Calculated properties

compound & symmetry & method & result \\
\hline
orthorhombic TaCoRuIr & Pmmm & r2SCAN meta-GGA & volume 13.9 Å³/atom \\
monoclinic Rb2(PF6)Cl & C2/m & r2SCAN meta-GGA & theoretical band gap 5.63 eV \\